Computed values

Within r2SCAN meta-GGA, Sr6YAlB6O18 (R-3) is found to have a shear modulus of 50 GPa and a Young's modulus of 128 GPa.